[harmonic transition-state theory on rev-vdW-DF2] the reaction CHNH* → HCN* + H* on Si-terminated C54-TiSi2(111) (remark: this method missed its lab check on barriers): log₁₀ of the forward rate constant kf (s⁻¹) at 200 °C = 2.3, log₁₀ of the forward rate constant kf (s⁻¹) at 300 °C = 4.2, log₁₀ of the forward rate constant kf (s⁻¹) at 400 °C = 5.6, log10 of the backward rate constant in site⁻¹ s⁻¹ at 300 °C and unit coverages = 5.3
[ωB97M(2)//PBE0-D3(BJ)] the gas-phase reaction InMe2(NHiPr) → InHMe2 + HN=CMe2 (remark: not checked against measurements): one-step activation enthalpy at 298 K = 121.2 kJ mol⁻¹
[PBE0-D3(BJ)] gas-phase reaction ZrCp2Cl2 → ZrCpCl2 + Cp (remark: not checked against measurements): BDE at 298 K = 361.1 kJ mol⁻¹, reaction entropy change at 298 K, 1 bar = 223 J/(mol K)
[ωB97M-V//ωB97X-D3(BJ)] the gas-phase dissociation NbO(NH2)3 → NbO(NH2)2 + NH2 (remark: not checked against measurements; a structure keeps a stray imaginary mode): D_0 = 4.00 eV
[ωB97M-V//ωB97X-D3(BJ)] gaseous PHEt, name: ethylhydridophosphorus: P 3p contribution to the orbital from which the electron is removed in vertical ionisation = 93 %, H 1s contribution to the orbital from which the electron is removed in vertical ionisation = 5 %, r_rms of the orbital vacated on vertical ionisation = 1.5 Å
[r²SCAN+rVV10] C96H54 model of a-C:H at 36 at% H, one triplet O2 molecule, at one cell's bottleneck, in a ring of 17 C atoms, centred 1.63 Å from the nearest atom of the undisturbed glass, closest contact O to H 1.96 Å (remark: the glass is a bond-switching model; the search can miss sites where the gas takes an electron or reacts; a lower path may be missing): hop distance over the barrier = 4.8 Å, largest net host-atom displacement for the hop across the barrier = 0.3 Å, hopping barrier for that one jump from its shallower minimum, using coarser settings = 0.72 eV, energy barrier for that single jump from its lower-energy side at coarser settings = 1.17 eV
[ωB97M-V//ωB97X-D3(BJ)] gas-phase dissociative ionization e⁻ + InCl2(dmae) → InCl2 + dmae⁺ (rearranged) + 2 e⁻, dmae: 2-dimethylaminoethoxo (remark: not checked against measurements): thermochemical onset at 0 K = 8.87 eV
[rev-vdW-DF2] bare (100)-oriented copper surface, ordered monolayer of the thiol C12H23F3S (R-SH → RS* + ½ H2, R = 12,12,12-trifluorododecyl), 3.16 molecules per nm², 1 per cell (remark: this kind of calculation missed its lab check; without the metal adatoms that real thiolates bind): z_max(molecules) − z_max(uncoated surface), excluding H atoms = 11.9 Å